Relaxed structures from a DFT study of Mn on Si's site at the perfect 60° dislocation in Si (Fd-3m)

They can include metastable forms and reference structures, such as a clean host or a free molecule. Learned potentials proposed many of the starting structures, and made any amorphous part.

The defect in the dipole's cell (MnSi575, net moment 3.4 μB), relaxed in r2SCAN:
576
Lattice="18.2425 -18.9558 -1.0481 21.6862 18.9558 0.6063 0 0 15.3992" pbc="T T T"
Si 23.817 -0.404 -0.197
Si 25.956 0.445 -0.214
Si 17.62 -2.761 -0.066
Si 19.826 -16.2 0.011
Si 22.11 -15.402 0.023
Si 20.045 -6.723 0.047
Si 22.257 -5.928 0.044
Si 15.471 -3.597 0.003
Si 22.091 -3.562 -0.041
Si 24.297 -2.744 -0.028
Si 15.479 -15.435 0.064
Si 15.635 -13.084 0.134
Si 22.275 -13.033 0.071
Si 17.84 -12.252 0.087
Si 24.548 -12.269 0.112
Si 17.888 -9.892 0.105
Si 24.595 -9.874 0.107
Si 20.099 -9.087 0.08
Si 13.498 -6.835 0.143
Si 26.844 -6.647 0.114
Si 15.639 -5.95 0.083
Si 29.104 -3.316 0.069
Si 11.297 -3.178 0.138
Si 13.539 -9.153 0.173
Si 26.851 -9.073 0.166
Si 29.105 -5.77 0.171
Si 11.339 -9.884 0.342
Si 31.56 -2.643 0.331
Si 10.892 -0.93 0.328
Si 32.234 -0.329 0.44
Si 9.128 -6.143 0.48
Si 38.808 -0.423 0.518
Si 34.509 0.394 0.516
Si 6.914 -6.787 0.605
Si 9.145 -3.858 0.588
Si 34.946 2.73 0.727
Si 4.997 -2.746 0.757
Si 30.794 3.838 0.889
Si 33.023 6.767 0.878
Si 5.439 -0.41 0.97
Si 7.712 0.312 1.038
Si 1.154 0.412 0.977
Si 30.808 6.122 1.001
Si 29.049 0.903 1.13
Si 8.401 2.62 1.134
Si 28.597 9.864 1.14
Si 28.641 3.15 1.331
Si 10.842 3.291 1.343
Si 10.841 5.743 1.299
Si 26.439 6.813 1.334
Si 13.093 9.042 1.329
Si 26.398 9.132 1.308
Si 17.674 5.914 1.435
Si 24.294 5.936 1.394
Si 13.098 6.624 1.37
Si 19.886 6.711 1.432
Si 19.835 9.075 1.404
Si 15.345 9.86 1.381
Si 22.046 9.881 1.377
Si 22.098 12.24 1.398
Si 15.392 12.257 1.374
Si 17.67 13.02 1.419
Si 24.305 13.068 1.351
Si 24.466 15.419 1.423
Si 15.619 2.726 1.495
Si 22.308 2.747 1.538
Si 17.828 3.548 1.513
Si 24.459 3.583 1.47
Si 17.868 15.388 1.482
Si 20.142 16.187 1.488
Si 13.971 -0.455 1.671
Si 20.535 -0.413 1.719
Si 27.181 -0.299 1.731
Si 16.11 0.389 1.658
Si 22.714 0.403 1.723
Si 18.756 -15.4 1.946
Si 18.748 -3.569 1.875
Si 25.543 -3.499 1.922
Si 14.37 -2.806 1.92
Si 20.933 -2.762 1.863
Si 16.519 -16.238 1.97
Si 18.929 -13.039 2.002
Si 21.167 -12.238 1.996
Si 21.22 -9.869 2.005
Si 16.793 -9.1 2.035
Si 23.458 -9.08 2.021
Si 16.735 -6.745 2.009
Si 23.42 -6.699 1.981
Si 18.919 -5.93 1.964
Si 25.657 -5.884 2.017
Si 12.359 -3.909 2.044
Si 27.79 -2.614 1.957
Si 14.573 -12.265 2.066
Si 14.61 -9.928 2.095
Si 27.974 -9.917 2.112
Si 30.227 -6.615 2.138
Si 12.434 -6.191 2.12
Si 32.52 -5.88 2.247
Si 10.235 -9.165 2.304
Si 32.639 -3.493 2.283
Si 31.169 0.702 2.262
Si 10.229 -6.866 2.366
Si 34.993 -2.763 2.35
Si 35.503 -0.431 2.44
Si 8.13 -2.95 2.547
Si 37.772 0.379 2.457
Si 5.868 -5.965 2.552
Si 5.945 -3.639 2.651
Si 33.951 3.609 2.668
Si 10.847 -0.897 2.773
Si 31.747 2.928 2.758
Si 34.053 5.939 2.775
Si 2.198 -0.397 2.903
Si 4.484 0.407 2.939
Si 8.57 -0.668 2.958
Si 4.956 2.744 2.996
Si 29.716 6.824 2.975
Si 29.697 9.126 3.037
Si 7.301 3.468 3.061
Si 7.421 5.859 3.094
Si 27.55 6.04 3.241
Si 9.71 6.603 3.199
Si 11.964 9.904 3.225
Si 25.31 9.933 3.226
Si 12.148 2.626 3.323
Si 14.287 5.872 3.314
Si 16.52 6.693 3.348
Si 23.187 6.733 3.314
Si 16.481 9.073 3.315
Si 23.135 9.086 3.294
Si 18.721 9.859 3.33
Si 18.775 12.228 3.342
Si 25.348 12.259 3.261
Si 21.017 13.029 3.335
Si 25.559 2.792 3.41
Si 14.397 3.492 3.387
Si 21.172 3.558 3.442
Si 27.65 3.715 3.364
Si 21.004 5.917 3.362
Si 21.207 15.39 3.401
Si 23.447 16.22 3.378
Si 12.688 0.307 3.501
Si 18.988 2.749 3.458
Si 17.215 -0.423 3.623
Si 19.378 0.401 3.614
Si 23.924 -0.392 3.671
Si 26.096 0.48 3.667
Si 15.478 -3.603 3.845
Si 22.108 -3.553 3.805
Si 17.624 -2.767 3.786
Si 24.328 -2.74 3.824
Si 19.823 -16.197 3.861
Si 15.461 -15.435 3.9
Si 22.105 -15.394 3.871
Si 22.273 -13.027 3.92
Si 17.838 -12.254 3.935
Si 20.1 -9.086 3.928
Si 20.05 -6.719 3.893
Si 15.637 -5.958 3.938
Si 22.264 -5.922 3.893
Si 11.22 -2.998 3.852
Si 15.628 -13.08 3.973
Si 24.546 -12.263 3.959
Si 17.888 -9.892 3.953
Si 24.594 -9.87 3.956
Si 26.85 -9.071 4.018
Si 13.51 -6.876 4.047
Si 26.838 -6.645 3.971
Si 29.091 -5.76 4.039
Si 29.078 -3.311 3.976
Si 13.541 -9.186 4.052
Si 11.336 -9.91 4.198
Si 31.507 -2.645 4.196
Si 32.056 -0.308 4.21
Si 9.138 -6.097 4.318
Si 34.402 0.404 4.328
Si 6.925 -6.759 4.447
Si 9.138 -3.799 4.414
Si 38.809 -0.43 4.37
Si 5.027 -2.747 4.623
Si 34.919 2.729 4.561
Si 33.012 6.738 4.736
Si 1.136 0.418 4.819
Si 30.8 3.776 4.767
Si 5.543 -0.421 4.859
Si 30.799 6.074 4.863
Si 7.885 0.292 4.976
Si 8.436 2.629 4.994
Si 28.601 9.889 4.984
Si 26.427 6.853 5.13
Si 26.395 9.164 5.128
Si 10.858 3.302 5.201
Si 10.848 5.753 5.153
Si 24.292 5.95 5.233
Si 13.098 6.641 5.215
Si 13.085 9.069 5.174
Si 15.343 9.865 5.231
Si 22.049 9.878 5.228
Si 15.388 12.258 5.233
Si 24.312 13.063 5.211
Si 15.611 2.722 5.342
Si 28.716 2.974 5.323
Si 24.442 3.599 5.312
Si 17.672 5.91 5.286
Si 19.886 6.706 5.285
Si 19.836 9.072 5.255
Si 22.101 12.238 5.251
Si 17.664 13.018 5.268
Si 17.835 15.384 5.32
Si 24.488 15.417 5.286
Si 20.121 16.185 5.328
Si 22.297 2.754 5.378
Si 17.825 3.541 5.364
Si 13.84 -0.502 5.494
Si 20.54 -0.413 5.545
Si 16.008 0.375 5.494
Si 22.704 0.409 5.535
Si 18.747 -3.573 5.721
Si 20.926 -2.761 5.701
Si 27.239 -0.318 5.672
Si 16.504 -16.235 5.812
Si 18.747 -15.403 5.794
Si 21.164 -12.241 5.848
Si 23.416 -6.702 5.835
Si 18.927 -5.931 5.813
Si 12.288 -3.74 5.807
Si 25.534 -3.505 5.793
Si 14.373 -2.81 5.758
Si 18.924 -13.042 5.852
Si 14.59 -12.279 5.922
Si 21.217 -9.871 5.856
Si 16.799 -9.098 5.885
Si 23.456 -9.083 5.874
Si 16.744 -6.743 5.859
Si 12.386 -6.065 5.936
Si 25.652 -5.888 5.879
Si 27.785 -2.637 5.873
Si 14.627 -9.953 5.954
Si 27.974 -9.91 5.966
Si 30.221 -6.599 6.008
Si 10.239 -9.147 6.145
Si 32.515 -5.866 6.102
Si 32.629 -3.475 6.146
Si 10.221 -6.845 6.206
Si 34.985 -2.757 6.198
Si 31.367 0.645 6.23
Si 35.46 -0.42 6.254
Si 37.749 0.383 6.288
Si 5.885 -5.96 6.408
Si 8.192 -2.95 6.422
Si 29.088 0.876 6.411
Si 5.99 -3.63 6.516
Si 33.994 3.617 6.533
Si 31.808 2.928 6.635
Si 34.07 5.944 6.631
Si 2.178 -0.393 6.728
Si 4.445 0.418 6.746
Si 4.955 2.75 6.836
Si 29.707 6.845 6.814
Si 8.772 -0.725 6.916
Si 7.302 3.483 6.9
Si 7.42 5.87 6.939
Si 29.701 9.144 6.877
Si 9.709 6.611 7.048
Si 27.574 3.887 7.131
Si 27.502 6.169 7.059
Si 23.142 9.085 7.146
Si 11.962 9.916 7.081
Si 25.328 9.908 7.086
Si 25.366 12.246 7.117
Si 12.152 2.595 7.18
Si 25.543 2.816 7.237
Si 14.393 3.484 7.236
Si 14.282 5.869 7.159
Si 21.012 5.916 7.213
Si 16.515 6.69 7.198
Si 23.198 6.732 7.167
Si 16.477 9.071 7.165
Si 18.717 9.858 7.178
Si 18.77 12.226 7.191
Si 21.011 13.026 7.182
Si 21.196 15.387 7.237
Si 23.431 16.224 7.213
Si 18.993 2.748 7.308
Si 21.179 3.555 7.295
Si 17.215 -0.419 7.44
Si 12.752 0.281 7.423
Si 19.392 0.4 7.445
Si 23.804 -0.398 7.5
Si 25.929 0.48 7.471
Si 22.075 -3.56 7.645
Si 17.62 -2.762 7.629
Si 19.825 -16.2 7.707
Si 22.11 -15.401 7.72
Si 20.046 -6.724 7.746
Si 22.257 -5.926 7.746
Si 15.471 -3.598 7.7
Si 24.272 -2.741 7.662
Si 15.477 -15.436 7.764
Si 15.634 -13.085 7.834
Si 22.275 -13.032 7.77
Si 17.839 -12.253 7.787
Si 24.548 -12.268 7.812
Si 17.888 -9.893 7.804
Si 24.595 -9.872 7.81
Si 20.098 -9.088 7.779
Si 13.498 -6.835 7.842
Si 26.841 -6.641 7.831
Si 15.639 -5.951 7.782
Si 11.299 -3.178 7.839
Si 13.538 -9.153 7.872
Si 26.851 -9.069 7.873
Si 29.093 -5.749 7.925
Si 29.068 -3.29 7.909
Si 11.339 -9.885 8.042
Si 10.894 -0.93 8.028
Si 31.538 -2.64 8.091
Si 9.129 -6.143 8.18
Si 38.806 -0.424 8.209
Si 32.224 -0.329 8.157
Si 34.502 0.393 8.224
Si 6.915 -6.786 8.305
Si 9.146 -3.858 8.289
Si 34.943 2.728 8.429
Si 4.998 -2.746 8.456
Si 30.793 3.836 8.593
Si 33.022 6.766 8.577
Si 5.44 -0.41 8.668
Si 7.713 0.312 8.737
Si 1.153 0.412 8.671
Si 30.808 6.12 8.701
Si 8.402 2.621 8.832
Si 28.597 9.864 8.84
Si 29.036 0.898 8.86
Si 28.64 3.149 9.035
Si 10.843 3.292 9.041
Si 10.841 5.745 8.997
Si 26.438 6.815 9.035
Si 13.087 9.057 9.019
Si 26.398 9.133 9.008
Si 24.305 13.067 9.049
Si 17.675 5.914 9.133
Si 24.291 5.94 9.094
Si 13.096 6.633 9.06
Si 19.887 6.71 9.131
Si 19.835 9.074 9.102
Si 15.341 9.867 9.08
Si 22.047 9.878 9.076
Si 22.098 12.238 9.096
Si 15.383 12.265 9.089
Si 17.664 13.022 9.117
Si 24.467 15.419 9.119
Si 15.621 2.725 9.193
Si 22.304 2.75 9.237
Si 17.83 3.548 9.212
Si 24.454 3.59 9.168
Si 17.854 15.39 9.16
Si 20.135 16.188 9.171
Si 13.974 -0.456 9.37
Si 20.529 -0.411 9.417
Si 27.118 -0.257 9.402
Si 16.112 0.389 9.358
Si 22.705 0.408 9.422
Si 18.759 -15.4 9.643
Si 18.744 -3.568 9.572
Si 25.487 -3.489 9.606
Si 14.373 -2.806 9.62
Si 20.926 -2.76 9.556
Si 16.525 -16.238 9.667
Si 18.93 -13.039 9.701
Si 21.167 -12.238 9.695
Si 21.219 -9.87 9.704
Si 16.794 -9.099 9.734
Si 23.456 -9.08 9.723
Si 16.735 -6.745 9.708
Si 23.423 -6.698 9.684
Si 18.919 -5.929 9.663
Si 25.656 -5.878 9.734
Si 12.362 -3.909 9.744
Si 27.649 -2.527 9.726
Si 14.573 -12.265 9.766
Si 14.61 -9.928 9.794
Si 27.976 -9.921 9.816
Si 12.435 -6.191 9.819
Si 30.218 -6.626 9.88
Si 10.236 -9.165 10.004
Si 32.512 -5.866 9.963
Si 32.679 -3.476 10.022
Si 35.017 -2.764 10.041
Si 31.167 0.69 9.989
Si 10.23 -6.866 10.066
Si 35.52 -0.429 10.14
Si 8.129 -2.95 10.248
Si 37.782 0.38 10.152
Si 5.867 -5.964 10.252
Si 5.944 -3.638 10.351
Si 33.951 3.609 10.371
Si 10.848 -0.897 10.473
Si 31.747 2.922 10.459
Si 34.053 5.939 10.474
Si 2.196 -0.397 10.598
Si 4.482 0.406 10.636
Si 8.57 -0.668 10.658
Si 4.955 2.743 10.694
Si 29.715 6.824 10.675
Si 29.697 9.126 10.737
Si 7.301 3.466 10.759
Si 7.42 5.856 10.793
Si 27.549 6.042 10.942
Si 9.709 6.601 10.898
Si 11.969 9.9 10.923
Si 25.309 9.934 10.926
Si 12.149 2.626 11.021
Si 14.286 5.876 11.007
Si 16.52 6.693 11.046
Si 23.188 6.73 11.018
Si 16.481 9.073 11.013
Si 23.135 9.084 10.996
Si 18.72 9.861 11.027
Si 18.775 12.23 11.038
Si 25.347 12.261 10.961
Si 21.016 13.029 11.031
Si 25.548 2.806 11.113
Si 14.397 3.494 11.083
Si 21.173 3.56 11.144
Si 27.646 3.717 11.065
Si 21.004 5.918 11.063
Si 21.201 15.391 11.09
Si 23.443 16.22 11.071
Si 12.69 0.307 11.2
Si 18.989 2.749 11.159
Si 17.216 -0.423 11.325
Si 19.38 0.401 11.316
Si 23.911 -0.387 11.37
Si 26.073 0.502 11.364
Si 15.482 -3.602 11.546
Si 22.086 -3.553 11.505
Si 17.628 -2.766 11.488
Si 24.293 -2.739 11.517
Si 19.822 -16.2 11.56
Si 15.479 -15.422 11.6
Si 22.102 -15.399 11.57
Si 22.267 -13.036 11.619
Si 17.844 -12.249 11.634
Si 20.101 -9.084 11.627
Si 20.048 -6.719 11.593
Si 15.639 -5.957 11.637
Si 22.26 -5.921 11.592
Mn 29.181 -3.275 11.579
Si 11.221 -2.998 11.552
Si 15.636 -13.072 11.672
Si 24.538 -12.276 11.658
Si 17.89 -9.889 11.653
Si 24.585 -9.89 11.656
Si 26.832 -9.092 11.718
Si 13.511 -6.875 11.747
Si 26.852 -6.681 11.673
Si 13.542 -9.186 11.751
Si 29.078 -5.789 11.787
Si 11.336 -9.91 11.897
Si 32.147 -0.298 11.917
Si 9.138 -6.097 12.018
Si 31.608 -2.597 11.95
Si 34.447 0.437 12.031
Si 6.924 -6.759 12.146
Si 9.138 -3.799 12.113
Si 38.814 -0.43 12.068
Si 5.021 -2.747 12.322
Si 34.945 2.749 12.262
Si 33.012 6.738 12.435
Si 1.139 0.416 12.517
Si 30.801 3.777 12.465
Si 5.54 -0.422 12.559
Si 30.799 6.074 12.562
Si 7.882 0.291 12.675
Si 8.434 2.627 12.693
Si 28.6 9.889 12.684
Si 26.425 6.855 12.83
Si 26.394 9.166 12.829
Si 10.857 3.3 12.9
Si 10.848 5.749 12.851
Si 24.292 5.947 12.94
Si 13.1 6.635 12.912
Si 13.089 9.056 12.871
Si 15.344 9.861 12.93
Si 22.048 9.879 12.928
Si 22.1 12.24 12.949
Si 15.395 12.254 12.931
Si 24.311 13.064 12.911
Si 15.61 2.725 13.041
Si 28.717 2.968 13.019
Si 24.444 3.594 13.026
Si 17.671 5.91 12.985
Si 19.885 6.708 12.985
Si 19.835 9.074 12.954
Si 17.67 13.017 12.967
Si 17.854 15.383 13.017
Si 24.481 15.419 12.984
Si 20.131 16.184 13.025
Si 22.297 2.755 13.082
Si 17.825 3.542 13.064
Si 13.841 -0.501 13.194
Si 16.008 0.377 13.194
Si 22.706 0.411 13.24
Si 20.542 -0.412 13.251
Si 27.233 -0.324 13.349
Si 18.75 -3.571 13.428
Si 20.93 -2.761 13.412
Si 16.511 -16.233 13.513
Si 18.752 -15.404 13.495
Si 21.164 -12.243 13.547
Si 23.413 -6.708 13.532
Si 18.928 -5.93 13.514
Si 12.289 -3.74 13.507
Si 25.505 -3.516 13.473
Si 14.375 -2.81 13.458
Si 27.723 -2.645 13.484
Si 18.925 -13.043 13.552
Si 14.593 -12.277 13.621
Si 21.215 -9.874 13.555
Si 16.8 -9.097 13.585
Si 23.452 -9.089 13.571
Si 16.744 -6.742 13.559
Si 12.386 -6.065 13.635
Si 25.648 -5.901 13.562
Si 14.628 -9.951 13.654
Si 27.977 -9.921 13.661
Si 30.237 -6.659 13.683
Si 10.239 -9.148 13.844
Si 32.521 -5.868 13.794
Si 32.722 -3.473 13.831
Si 10.221 -6.846 13.905
Si 35.037 -2.762 13.915
Si 31.387 0.649 13.912
Si 35.485 -0.418 13.954
Si 37.764 0.384 13.991
Si 5.884 -5.959 14.108
Si 8.189 -2.95 14.121
Si 29.099 0.857 14.08
Si 5.987 -3.629 14.215
Si 33.999 3.622 14.231
Si 31.811 2.93 14.332
Si 34.072 5.947 14.331
Si 2.175 -0.393 14.43
Si 4.443 0.417 14.447
Si 4.953 2.748 14.536
Si 29.707 6.844 14.513
Si 8.77 -0.725 14.615
Si 7.3 3.48 14.601
Si 7.419 5.865 14.638
Si 29.7 9.143 14.576
Si 9.708 6.605 14.748
Si 27.575 3.883 14.826
Si 27.502 6.166 14.756
Si 23.141 9.086 14.847
Si 11.977 9.883 14.792
Si 25.326 9.91 14.786
Si 25.364 12.247 14.817
Si 12.15 2.595 14.88
Si 25.555 2.794 14.949
Si 14.392 3.484 14.937
Si 14.282 5.868 14.861
Si 21.012 5.917 14.914
Si 16.516 6.688 14.897
Si 23.197 6.733 14.87
Si 16.479 9.068 14.863
Si 18.717 9.858 14.879
Si 18.773 12.227 14.89
Si 21.012 13.028 14.883
Si 21.193 15.388 14.942
Si 23.428 16.224 14.916
Si 18.992 2.749 15.01
Si 21.178 3.556 14.998
Si 17.215 -0.418 15.142
Si 12.751 0.281 15.122
Si 19.392 0.4 15.148
